formula, case, theory, remark, electronic contribution to the reaction energy [eV], "thermodynamic driving force as ΔG of reaction at 200 °C, each gas at 1 bar [eV]", "thermodynamic driving force as ΔG of reaction at 300 °C, each gas at 1 bar [eV]", "thermodynamic driving force as ΔG of reaction at 400 °C, each gas at 1 bar [eV]"
reaction MoO2(acac)2(g) + chd(g) → Mo(s) + C6H6(g) + 4 CH3CHO(g) + 2 CO(g), "acac: acetylacetonate, chd: 1,3-cyclohexadiene", RPBE//rev-vdW-DF2, "this method missed its lab check, putting depositions too far uphill", 3.73, -0.68, -1.50, -2.32
reaction 2 Ni(acac)2(g) + SiHCl3(g) + 15 H2(g) → Ni2Si(s) + 10 C2H4(g) + 3 HCl(g) + 8 H2O(g), acac: acetylacetonate, r²SCAN+rVV10//rev-vdW-DF2, "this method missed its lab check, putting depositions too far uphill", 2.09, -0.42, -1.29, -2.09
the reaction W((CH3)3CN)2(N(CH3)2)2(g) + Si2H6(g) → WSi2(s) + 2 CH3C(CH2)CH3(g) + 2 CH3NCH2(g) + 2 H2(g) + 2 NH3(g), -, RPBE//rev-vdW-DF2, "this method missed its lab check, putting depositions too far uphill", 0.34, -3.95, -4.79, -5.62
reaction Rh(CH2CHCH2)3(g) + 9/2 N2H4(g) → Rh(s) + 9 HCN(g) + 12 H2(g), -, rev-vdW-DF2, "this method missed its lab check, putting depositions too far uphill", 9.92, -3.38, -5.50, -7.66
reaction 3/2 Al(C2H5)3(g) + 1/2 [RhCl(CO)2]2(g) → RhAl(s) + 1/2 Al(C2H5)Cl2(g) + 2 C2H4(g) + 2 C2H6(g) + 2 CO(g), -, RPBE//rev-vdW-DF2, "this method missed its lab check, putting depositions too far uphill", -1.65, -4.62, -5.20, -5.75
reaction 3 Rh(C2H4)2Cp(g) + 8 SiH3Cl(g) → Rh3Si4(s) + 3 CpH(g) + 4 SiCl2(g) + 6 C2H4(g) + 21/2 H2(g), -, r²SCAN+rVV10//rev-vdW-DF2, "this method missed its lab check, putting depositions too far uphill", 2.21, -6.32, -7.95, -9.58
reaction IrF6(g) + (CH3)2NNH2(g) → Ir(s) + 2 HCN(g) + 6 HF(g), -, RPBE//rev-vdW-DF2, "this method missed its lab check, putting depositions too far uphill", -3.47, -8.08, -8.95, -9.83
the reaction Ni(iPr-dad)2(g) + 2 SiH4(g) → NiSi2(s) + 4 CH3CN(g) + 4 C2H4(g) + 6 H2(g), "iPr-dad: 1,4-diisopropyl-1,4-diazabutadiene", rev-vdW-DF2, "this method missed its lab check, putting depositions too far uphill", 5.85, -3.31, -4.97, -6.63
reaction 3 Ir(C2H4)2Cp(g) + 10 SiH3Cl(g) → Ir3Si5(s) + 3 CpH(g) + 5 SiCl2(g) + 6 C2H4(g) + 27/2 H2(g), -, RPBE//rev-vdW-DF2, "this method missed its lab check, putting depositions too far uphill", 0.58, -9.21, -11.06, -12.92
reaction Ru(CH2CHCHCH2)(PhEt)(g) + 24 N2O(g) → Ru(s) + 12 CO2(g) + 8 H2(g) + 24 N2(g), PhEt: ethylbenzene, optB88-vdW//rev-vdW-DF2, "this method missed its lab check, putting depositions too far uphill", -56.50, -71.62, -74.26, -76.96
reaction MoOCl4(g) + 4 SiHCl3(g) + 3 H2(g) → MoSi2(s) + SiCl4(g) + SiCl3OH(g) + 9 HCl(g), -, r²SCAN+rVV10//rev-vdW-DF2, "this method missed its lab check, putting depositions too far uphill", 2.18, 0.35, -0.04, -0.43
the reaction TaI5(g) + 13/4 SiH4(g) → TaSi2(s) + 5/4 SiI4(g) + 13/2 H2(g), -, optB88-vdW//rev-vdW-DF2, "this method missed its lab check, putting depositions too far uphill", -1.10, -2.94, -3.28, -3.63
reaction 5 Ni(tmeda)Cl2(g) + 3 AlI3(g) → Ni5Al3(s) + 4 tmeda(g) + 2 C2H2(g) + 2 HCN(g) + 9/2 I2(g) + 10 HCl(g), tmeda: tetramethylethylenediamine, RPBE//rev-vdW-DF2, "this method missed its lab check, putting depositions too far uphill", 13.92, 1.43, -0.78, -2.99
reaction Ni(CH2CHCH2)Cp(g) + AlI3(g) → NiAl(s) + 8/5 CpH(g) + 13/10 I2(g) + 2/5 HI(g), -, RPBE//rev-vdW-DF2, "this method missed its lab check, putting depositions too far uphill", 1.27, 0.45, 0.30, 0.15
the reaction Ti(C6H6)2(g) + Al(CH3)3(g) + 39/2 H2(g) → TiAl(s) + 15 CH4(g), -, rev-vdW-DF2, "this method missed its lab check, putting depositions too far uphill", -15.44, -9.13, -8.44, -7.69
the reaction Ni(CH2CHCH2)Cp(g) + SiH3CH3(g) → NiSi(s) + 9/5 CpH(g) + 13/5 H2(g), -, RPBE//rev-vdW-DF2, "this method missed its lab check, putting depositions too far uphill", -0.19, -1.72, -1.98, -2.24
reaction 2 Rh(acac)3(g) + 15/2 Al(CH3)2Cl(g) → Rh2Al5(s) + 5/2 AlCl3(g) + 6 CH3CHCH2(g) + 6 C2H4(g) + 3/2 C2H2(g) + 12 CO(g) + 12 H2(g), acac: acetylacetonate, optB88-vdW//rev-vdW-DF2, "this method missed its lab check, putting depositions too far uphill", 23.75, 0.46, -3.66, -7.76
reaction 5 MoO2Br2(g) + 4 Si2Cl6(g) + 17 H2(g) → Mo5Si3(s) + 5 SiBr2Cl2(g) + 14 HCl(g) + 10 H2O(g), -, rev-vdW-DF2, "this method missed its lab check, putting depositions too far uphill", 3.17, 2.00, 1.40, 0.85
reaction Ti(N(CH3)2)2Cl2(g) + 7 AlH3(N(CH3)3)(g) → Al3Ti(s) + 2 AlH2(N(CH3)2)(g) + 2 AlH2Cl(g) + 7 N(CH3)3(g) + 13/2 H2(g), -, RPBE//rev-vdW-DF2, "this method missed its lab check, putting depositions too far uphill", 1.08, -5.25, -6.44, -7.64
reaction 4 Ti(CH3)Cl3(g) + 5/2 [AlH(CH3)2]2(g) → TiAl2(s) + 3 TiCl4(g) + 3 Al(CH3)3(g) + 5 CH4(g), -, r²SCAN+rVV10//rev-vdW-DF2, "this method missed its lab check, putting depositions too far uphill", -2.85, -4.85, -5.32, -5.77
reaction 5/8 Mo3Si(s) + Si2Cl6(g) → 3/8 Mo5Si3(s) + 3/2 SiCl4(g), -, rev-vdW-DF2, not checked against measurements, -0.46, -0.73, -0.78, -0.82
reaction 3/2 MoSi2(s) + MoOCl4(g) → 1/2 Mo5Si3(s) + 1/2 SiO2(s) + SiCl4(g), -, RPBE//rev-vdW-DF2, "this method missed its lab check, putting depositions too far uphill", -3.07, -2.92, -2.89, -2.87
reaction 3 Mo(CO)6(g) + 2 SiHCl3(g) → Mo3Si(s) + SiCl4(g) + 18 CO(g) + 2 HCl(g), -, optB88-vdW//rev-vdW-DF2, "this method missed its lab check, putting depositions too far uphill", 15.73, 3.94, 1.70, -0.51
reaction TiCl4(g) + 2 SiHCl3(g) + 4 H2(g) → TiSi2(s) + 10 HCl(g), -, optB88-vdW//rev-vdW-DF2, "this method missed its lab check, putting depositions too far uphill", 8.36, 6.35, 5.93, 5.52
reaction 3 Ir(acac)(CO)2(g) + SiHCl3(g) + H2(g) → Ir3Si(s) + 3 CH3C(O)CHCCH2(g) + 3/2 CO2(g) + 9/2 CO(g) + 3 HCl(g) + 3/2 H2O(g), acac: acetylacetonate, r²SCAN+rVV10//rev-vdW-DF2, "this method missed its lab check, putting depositions too far uphill", 9.42, 2.42, 1.10, -0.21
the reaction RhH(PF3)4(g) → 1/3 Rh2P(s) + 1/3 Rh(s) + 11/3 PF3(g) + HF(g), -, RPBE//rev-vdW-DF2, "this method missed its lab check, putting depositions too far uphill", 1.19, -1.67, -2.22, -2.76
reaction Co(acac)3(g) + 2 SiH3N(CH3)2(g) → CoSi2(s) + 2 HN(CH3)2(g) + 2 CH3CCH(g) + 3 CH2CO(g) + 3 CO(g) + 11/2 H2(g), acac: acetylacetonate, rev-vdW-DF2, "this method missed its lab check, putting depositions too far uphill", 12.29, 1.95, 0.09, -1.76
the reaction Pt(CH3)2(CO)2(g) + 2 SiH3Cl(g) → PtSi(s) + SiCl2(g) + 2 CO(g) + 3 H2(g) + 2 CH3(g), -, rev-vdW-DF2, "this method missed its lab check, putting depositions too far uphill", 3.95, 0.41, -0.23, -0.87
reaction 2 Co(acac)3(g) + 9 Al(N(CH3)2)3(g) → Co2Al9(s) + 6 CH3CHCH2(g) + 15 CH3NCH2(g) + 6 C2H4(g) + 12 HCN(g) + 12 CO(g) + 57/2 H2(g), acac: acetylacetonate, rev-vdW-DF2, "this method missed its lab check, putting depositions too far uphill", 68.89, 10.43, 0.26, -9.93
reaction CoH(PF3)4(g) + 3/2 SiH3Cl(g) → CoSi(s) + 1/2 SiHCl3(g) + 4 PF3(g) + 5/2 H2(g), -, r²SCAN+rVV10//rev-vdW-DF2, "this method missed its lab check, putting depositions too far uphill", 1.56, -1.80, -2.42, -3.04
reaction 1/4 [CuCl]4(g) + 1/2 H2(g) → Cu(s) + HCl(g), -, r²SCAN+rVV10//rev-vdW-DF2, "this method missed its lab check, putting depositions too far uphill", -0.23, -0.34, -0.36, -0.38
reaction Ru(chd)(CO)3(g) + 6 Al(CH3)3(g) → RuAl6(s) + chd(g) + 3 CO(g) + 18 CH3(g), "chd: 1,3-cyclohexadiene", optB88-vdW//rev-vdW-DF2, "this method missed its lab check, putting depositions too far uphill", 32.84, 21.62, 19.63, 17.67